compound  symmetry  system  theory  remark  result  observed
one W adatom on the S-terminated face of free-standing Janus WSSe monolayer (2H phase)  -  -  HSE06 hybrid DFT  the same atoms are lower as another defect; such values missed their lab check  acceptor ionization energy (-1/0) 1.86 eV; trap depth E_c − E_t (-1/0) 0.38 eV; defect level ε(0/-1) with respect to the vacuum level -3.96 eV; trap level E_t − E_v (-2/-1) 2.53 eV; trap depth E_c − E_t (-2/-1) -0.29 eV; defect level ε(-1/-2) with respect to the vacuum level -3.29 eV  -
4H-SiC  -  Si antisite on the C site, lowest-energy configuration for each charge state  r2SCAN meta-GGA  not checked against measurements  trap level E_t − E_v (0/+1) 0.15 eV; pressure derivative of the (+1/0) level position above the valence-band maximum 5 meV/GPa; pressure dependence of the (+1/0) level depth below E_C, d(E_C − E_T)/dP -3 meV/GPa  -
wurtzite BeO  -  interstitial Ru  G₀W₀@r²SCAN + r²SCAN relaxation energies  a lower state may be missing; less sure for a partly filled d or f shell; the host's gap may be too narrow; not converged with the cell's size; not checked against measurements  trap level E_t − E_v (0/+1) 6.72 eV; acceptor ionization energy (-1/0) 7.15 eV; trap level E_t − E_v (-2/-1) 8.00 eV  -
diamond-cubic Ge  Fd-3m  Fe on Ge's site, net spin 2 μB at charge 0 and 3 μB at charge -1, in a metastable form at charge -1  HSE06 hybrid DFT  the spin is unsure; may be a broken-symmetry spin state; depends on the cell's size  acceptor ionization energy (-1/0) 0.15 eV; trap depth E_c − E_t (-1/0) 0.65 eV  Ge (Fd-3m): defect level above the valence band = 0.34 eV (for Fe, acceptor, lower of two levels), defect level below the conduction band = 0.27 eV (for Fe, acceptor)